Computed values

compound  symmetry  system  theory  remark  result
weberite-type Ag2NiCrF7  Imma  -  r2SCAN+U  -  average phonon frequency of the Ag atoms 80 cm-1; average phonon frequency of the Ni atoms 233 cm-1; average phonon frequency of the Cr atoms 342 cm-1; average phonon frequency of the F atoms 292 cm-1
Na2PdO3  C2/m  at 600 K  DFT (r2SCAN)  -  median mean free path Λ of thermal energy carriers 14 nm; median speed of heat-carrying phonons 3.4 km s⁻¹; median relaxation time of heat-carrying phonons 4.0 ps
tetragonal Tl2PdF5  P4/mmm  -  DFT (r2SCAN)  has imaginary modes; without LO-TO splitting  top zone-centre optical mode 528 cm-1
orthorhombic Ba2OSe  Pnma  -  r2SCAN+rVV10  -  vib. free energy (50 K) 25 meV per atom; vib. free energy (100 K) 18 meV per atom; vib. free energy (200 K) -8 meV per atom; vib. free energy (298 K) -45 meV per atom; vib. free energy (600 K) -202 meV per atom; vib. free energy (1000 K) -470 meV per atom
orthorhombic Ba3PtS2  Immm  temperature: 600 K  r2SCAN+rVV10  -  κ_lat 1.7 W m-1 K-1; phonon thermal conductivity of the isotopically pure crystal 1.7 W m-1 K-1; κph with boundary scattering for 100 nm grains 1.3 W m-1 K-1; lattice thermal diffusivity 1.4 mm²/s; constant-volume volumetric heat capacity ρc_v 1.27 MJ/(m³ K); mode-heat-capacity-weighted average anharmonic linewidth as a percentage of frequency 3.8
Ba2YAg5S6  C2/m  -  DFT (r2SCAN)  -  ω_max 334 cm-1; maximum ωLO(Γ) 334 cm-1; average phonon frequency ⟨ω⟩ 141 cm-1; Debye temperature from the first moment of the phonon density of states 271 K; width of the largest phonon bandgap 15 cm-1; E_ZPE 26.3 meV per atom
HgZn2Se3  Cc  -  r2SCAN+rVV10 and r2SCAN  signs depend on the cell's orientation  d11 -2.6 pC/N; d12 2.6 pC/N; d13 -0.2 pC/N; d15 -3.8 pC/N; d24 -4.8 pC/N; d26 4.8 pC/N
trigonal SbB2O4F  P3_2  p-type transport  HSE06 + SOC  -  thermopower S with 1e+18 carriers/cm³ at 600 K 749 μV K⁻¹; thermopower S with 1e+19 carriers/cm³ at 600 K 551 μV K⁻¹; thermopower S with 1e+20 carriers/cm³ at 600 K 354 μV K⁻¹; thermopower S with 1e+21 carriers/cm³ at 600 K 165 μV K⁻¹